At the r2SCAN level, tetragonal Ba$_{3}$Fe$_{2}$SnO$_{9}$ (P4/mmm, No. 123) (remark: doubtful) shows a DOS spin polarization near E$_{F}$ of 50.07 %. According to r²SCAN+D3(BJ), a sheet of tetragonal Sr$_{2}$FeO$_{3}$Br (P4/nmm, No. 129) (1-layer) has a magnetic moment per atom of 0.70 Bohr magnetons per atom. According to HSE06, Hf3Pd2NiGaAl2 (Amm2) has a density of electronic states g(E) within roughly 0.2 eV on either side of the Fermi level of 0.212 states/eV per atom. According to r²SCAN+rVV10, Ru substituting for Ir (site 2 of 3) in CrIr5 (P4/mmm) (1 in 45) has a density of electronic states g(E) within roughly 0.4 eV on either side of the Fermi level of 0.883 states/eV per atom. According to PBEsol, a neutral vacant manganese site (VMn) in cubic TiMnFe$_{4}$ (F-43m, No. 216) (supercell size: 24 atoms) (remark: doubtful) has an average outward movement of the atoms coordinating the defect site of -0.012 Å and a maximum host-atom displacement of 0.050 Å. At the r2SCAN level, a substitutional thallium impurity at the magnesium site (TlMg) in tetragonal Mg$_{2}$Pt (I4/mcm, No. 140) (on 1 of 16 sublattice sites) shows a substitution energy E$_{sub}$ of 0.95 eV. According to r²SCAN+rVV10, the trigonal NaMgCuF$_{6}$(11-20) surface (P312, No. 149) (7.7 Å thick) (remark: doubtful: the run may have ended in a false, metastable or unconverged electronic or spin state) has an ionization potential (IP) of 8.70 eV. According to r²SCAN+rVV10, a neutral Pb interstitial in Pd3Pb2Se2 (R-3m) (28-atom cell) has a density of electronic states g(E) within roughly 0.4 eV on either side of the Fermi level of 0.268 states/eV per atom.